First-principles data

The reaction PH2C(CH3)3(g) → PH2* + C(CH3)3* (dissociative adsorption; PH2 goes to the Ge rest atom and C(CH3)3 to the Ge adatom) at an adatom and the nearest rest atom (bare Ge and bare Ge) on clean Ge(111)-(2×2) adatom reconstruction (1.66 nm² surface cell) was studied in r²SCAN+rVV10 (remark: other bonds change too), where its length of the newly formed P-Ge bond in the product equals 2.35 Å and its length of the newly formed C-Ge bond in the product equals 2.03 Å.